Computed values

[MoO2(C2H3O2)(OH)(H2O)2](aq), octahedral, singlet, ligand bound by 1 carboxyl O; ligand, in any protonation state: acetate by B3LYP-D4/C-PCM with 12 explicit outer waters => mean length of the Mo–O bonds to the ligand's carboxyl donors 2.055 Å, mean Mo=O distance 1.718 Å, ⟨r(Mo–O_OH)⟩ 1.865 Å, mean bond length ⟨Mo–O_w⟩ 2.265 Å, number of hydrogen bonds donated to outer-sphere water molecules 4, number of hydrogen bonds accepted from outer-sphere water molecules 4
[MoO2(C3H2O4)(OH)(H2O)]⁻ in aqueous solution, octahedral, singlet, ligand bound by 2 carboxyl O; ligand, in any protonation state: malonate by B3LYP-D4/C-PCM with 12 explicit outer waters => mean length of the Mo–O bonds to the ligand's carboxyl donors 2.119 Å, mean Mo=O distance 1.706 Å, ⟨r(Mo–O_OH)⟩ 1.911 Å, mean bond length ⟨Mo–O_w⟩ 2.346 Å, number of hydrogen bonds donated to outer-sphere water molecules 3, number of hydrogen bonds accepted from outer-sphere water molecules 7